When CdRh4Y (F-43m, no. 216) is calculated with DFT (r2SCAN), the theoretical band gap Eg is 0.00 eV.
When BaCsK4 (P-3m1, no. 164) is calculated with DFT (r2SCAN), the theoretical band gap Eg is 0.00 eV.
We ran r²SCAN+U on Ba4SrFeRu2O12 (Fmm2) and found that its theoretical band gap Eg is 0.44 eV.
When As6BeZn8 (Cmm2, no. 35) is calculated with hybrid DFT (HSE06), the theoretical band gap Eg is 0.60 eV.
When HfO6Pt2 (Cmmm, no. 65) is calculated with hybrid DFT (HSE06), the theoretical band gap Eg is 1.79 eV.
When Cs4Pt3S5 (R-3c, no. 167) is calculated with hybrid DFT (HSE06), the theoretical band gap Eg is 2.82 eV.
In experiments on KC6 (phase not stated), the band gap is 0 eV (a metal, no gap). We ran DFT (r2SCAN) on KC6 (P6/mmm) and found that its theoretical band gap Eg is 0.00 eV.
When CaGeN2 (Pca21, no. 29) is calculated with hybrid DFT (HSE06), the theoretical band gap Eg is 3.85 eV.
We ran r²SCANh on Zn2I5Cl (P21/m) and found that its theoretical band gap Eg is 2.31 eV.
We ran DFT (r2SCAN) on MgNa3P (P4/nmm, no. 129) and found that its theoretical band gap Eg is 0.00 eV.
We ran hybrid DFT (HSE06) on Ca2KNa3S8Si2 (P2, no. 3) and found that its theoretical band gap Eg is 4.18 eV.
When Be3Gd2O12W2 (I41/acd, no. 142) is calculated with DFT (r2SCAN), the theoretical band gap Eg is 2.97 eV.
We ran hybrid DFT (HSE06) on Cu2Lu5Pt8Sb8Sn2Y5 (I-4, no. 82) and found that its theoretical band gap Eg is 0.48 eV.
We ran r²SCAN+rVV10 on Sc2GeTe (R-3m) and found that its theoretical band gap Eg is 0.00 eV.
When BaF6IrLi (P21/c, no. 14) is calculated with DFT (r2SCAN), the theoretical band gap Eg is 3.09 eV.
When Ge2S7Sb2 (Fdd2, no. 43) is calculated with hybrid DFT (HSE06), the theoretical band gap Eg is 3.24 eV.
We ran hybrid DFT (HSE06) on BiLiO8Te2 (C2/c, no. 15) and found that its theoretical band gap Eg is 2.81 eV.
When Ga4N12P4Si3 (P-43n, no. 218) is calculated with hybrid DFT (HSE06), the theoretical band gap Eg is 5.64 eV.
We ran DFT (r2SCAN) on AsBeNi (F-43m, no. 216) and found that its theoretical band gap Eg is 0.00 eV.
When ErGa7 (Fm-3m, no. 225) is calculated with DFT (r2SCAN) (remark: 4f levels left out), the theoretical band gap Eg is 0.00 eV.
We ran hybrid DFT (HSE06) on Ag3CsTe5Y2 (Cmcm, no. 63) and found that its theoretical band gap Eg is 1.75 eV.
When MgB4 (magnesium tetraboride) (Pnma, no. 62) is calculated with DD-RSH-CAM, the theoretical band gap Eg is 0.68 eV.
When borazine (B3H6N3) is calculated with hybrid DFT (HSE06), the theoretical band gap Eg is 6.27 eV.
We ran hybrid DFT (HSE06) on InKSb4 (Pnma, no. 62) and found that its theoretical band gap Eg is 0.72 eV.
We ran hybrid DFT (HSE06) on Cd4SeTe3 (P-43m, no. 215) and found that its theoretical band gap Eg is 1.44 eV.
We ran hybrid DFT (HSE06) on GePbSeTe (R3m, no. 160) and found that its theoretical band gap Eg is 0.96 eV.
We ran hybrid DFT (HSE06) on Be2PdSSe2 (P-4m2, no. 115) and found that its theoretical band gap Eg is 1.33 eV.
We ran DFT (r2SCAN) on Mo3Re3Tc2Zr4 (P4/mmm, no. 123) and found that its theoretical band gap Eg is 0.00 eV.
Measurements on SrTiO3 (Pm-3m) find a band gap of 3.2 eV (298 K). We ran r²SCANh on cubic strontium titanium oxide and found that its theoretical band gap Eg is 3.11 eV.
We ran DFT (r2SCAN) on BeS4Zn3 (R3m, no. 160) and found that its theoretical band gap Eg is 3.17 eV.
We ran hybrid DFT (HSE06) on BiCsInSb3 (Pnma, no. 62) and found that its theoretical band gap Eg is 0.65 eV.
In experiments on Mg3Bi2 (amorphous), the optical gap is 0.26 eV (film, 85 K, as deposited, unannealed, optical absorption). When Mg3Bi2 (magnesium bismuthide) (I-42d, no. 122) is calculated with hybrid DFT (HSE06), the theoretical band gap Eg is 0.93 eV.